DFT results

Ti(SeO₃)₂ [P2₁/c] by DFT (r2SCAN) -> formation energy -1.63 eV per atom
MnAl₂Si [P2₁/c], spin polarization neglected by DFT (r2SCAN) -> density 3.84 g/cm³, cohesive energy 3.93 eV/atom
MnPdO₄ [P2₁/c] by DFT (r2SCAN) -> largest atomic moment 2.42 μB, magnetisation 0.00 T, lead of parallel spins over the best other order -18 meV per magnetic atom
Hf₃C₂O [C2/m] by DFT (r2SCAN) -> ratio of the second-greatest to the greatest of the three principal plasma energies 0.70, share of sunlight that a flat surface absorbs 41 %, transmittance of daylight through a film 10 nm thick 55 %, plasmonic quality −ε1/ε2 at 633 nm 0.61, reflectance at 633 nm 58 %, contrast of the reflectance between polarisations at 633 nm 21 points
MgPdBi₂ [P4/nmm] by r2SCAN+rVV10 -> formation energy -0.22 eV per atom
K₂SnSe₃ [P1̄], (001) face by r2SCAN+rVV10 -> surface energy 0.27 J/m²
Y3RuGe2 [Pnma] by DFT-PBEsol -> bulk modulus 82 GPa
LiInGe2O6 [Pbca] by r2SCAN+rVV10 -> volume 11.9 Å³ per atom
LaTiSbO₆ [P312] by DFT (r2SCAN) -> lattice thermal conductivity along a at 300 K by the Boltzmann equation in r2SCAN 5.30 W/(m K), lattice thermal conductivity along b at 300 K by the Boltzmann equation in r2SCAN 5.30 W/(m K), lattice thermal conductivity along c at 300 K by the Boltzmann equation in r2SCAN 4.29 W/(m K), free path beyond which half of the heat is carried at 300 K by the Boltzmann equation in r2SCAN 15.6 nm, mean lattice thermal conductivity with one isotope of each element at 300 K by the Boltzmann equation in r2SCAN 4.98 W/(m K), share of the heat-carrying phonons' scattering that is by four-phonon collisions at 300 K by the Boltzmann equation in r2SCAN 4.4 %
Bi₂CdMnO₆ [C2/c] by Boltzmann equation in r2SCAN+U -> share of the lattice thermal conductivity that is tunnelling between modes at 300 K by the Boltzmann equation in r2SCAN+U 19.87 %, mean width of the phonons, as a share of their frequency, at 300 K by the Boltzmann equation in r2SCAN+U 3.81 %
V₁₀Ge₃Si₃ [Fmm2] by DFT-PBEsol -> net magnetic moment 0.00 μB per atom
C₄N₆ [Cmce] by hybrid DFT (HSE06) -> theoretical least direct gap 3.10 eV